formula & space group & case & theory & remark & result \\
\hline
trigonal indium gallium aluminum phosphide (InGaAlP3) & No. 156 & - & PBEsol & - & computed lowest direct bandgap 1.079 eV \\
orthorhombic W-Mo-Ir-Pt compound WMoIrPt & No. 25 & +2% axial strain along [001] at fixed cross-section & revPBE & - & computed electronic band gap 0.00 eV \\
orthorhombic Co-Ag compound Co3Ag & No. 47 & biaxially strained by -3% in the (001) plane & PBEsol & doubtful & energy relative to the unstrained structure 17.42 meV atom⁻¹ \\
trigonal indium gallium aluminum nitride (InGaAl4N6) & No. 156 & at p = 7.5 GPa & PET-OMat-S (machine-learned potential) & - & average volume per atom 11.2 Å³/atom \\